Calculations on a substitutional silicon dopant paired with a substitutional silicon dopant in germanium (Ge) (at the measured lattice, charge 0, atom: Si with 1 Si at 2.37 Å and 3 Ge at 2.41 Å, part of the defect) with r2SCAN yield a Bader charge of Si (ground state) of 0.28 e.

With r2SCAN on r2SCAN+rVV10 geometries, we obtain for a Si atom (bonded to 3 H, and to 3 Ru of the surface) of intact adsorbed SiH2 on Ru(0001), with a full layer of H in fcc hollows (coverage 0.99 per nm²) (remark: a bond of the surface opens) a Bader charge of Si (ground state) of 1.98 e, a Bader charge of Si (with the core hole, counting its charge) of 0.92 e and an adsorbate's gain of Bader electrons with the core hole (which overstates the charge transfer) of 1.15.

With r2SCAN on r2SCAN+rVV10 geometries, we obtain for a surface Si atom (bonded to 3 Si, and to C of the adsorbate; 1.0 Å below the adsorbate-free surface's top heavy atom) beside intact adsorbed acetylacetone (enol) on clean Si(111)(2×2), adatom–rest-atom model (0.65 nm⁻² coverage) (remark: the real surface's full reconstruction is left out; at best metastable, as a reacted form is lower) a Bader charge of Si (ground state) of 0.78 e and a Bader charge of Si (with the core hole, counting its charge) of -0.94 e.

With r2SCAN on r2SCAN+rVV10 geometries, we obtain for a Si atom (in C4H12NSi; bonded to 2 H and N, and to O of the surface) of the adsorbed product of the step SiH2(NEt2)2 → SiH2(NEt2)* + NEt2* on pristine (10-10)-oriented slab of wurtzite-phase ZnO (0.75 nm⁻² coverage) (remark: the product may have lower forms) a Bader charge of Si (ground state) of 2.88 e, a Bader charge of Si (with the core hole, counting its charge) of 2.41 e and an adsorbate's gain of Bader electrons with the core hole (which overstates the charge transfer) of 0.33.

Calculations on a surface Si atom (bonded to 3 N, and to O of the adsorbate; 0.2 Å below the adsorbate-free surface's top heavy atom) beside reacted iPrOH (split into C3H7O (on Si) and H (on N)) on bare (0001) β-Si3N4 (0.67 nm⁻² coverage) with r2SCAN on r2SCAN+rVV10 geometries (remark: the surface is metastable, as it has a lower form; other products may be lower) yield a Bader charge of Si (ground state) of 3.12 e and a Bader charge of Si (with the core hole, counting its charge) of 3.14 e.

Calculations on a surface Si atom (bonded to Si and 2 Ge, and to Si of the adsorbate; 0.1 Å below the adsorbate-free surface's top heavy atom) beside the adsorbed product of the step Si-H* + SiCl4 → Si-SiCl3* + HCl on Si0.5Ge0.5(100)-(2×1), with one H on each dimer atom (coverage 0.82 per nm²) with r2SCAN on r2SCAN+rVV10 geometries (remark: one random arrangement of the alloy; the product may have lower forms) yield a Bader charge of Si (ground state) of 0.42 e and a Bader charge of Si (with the core hole, counting its charge) of -1.05 e.

Calculations on a Si atom (bonded to H and 3 N, and to O of the surface) of intact adsorbed SiH(NMe2)3 on bare monoclinic-phase HfO2 (-111) substrate (0.76 nm⁻² coverage) with r2SCAN on r2SCAN+rVV10 geometries yield a Bader charge of Si (ground state) of 3.02 e, a Bader charge of Si (with the core hole, counting its charge) of 2.70 e and an adsorbate's gain of Bader electrons with the core hole (which overstates the charge transfer) of 0.31.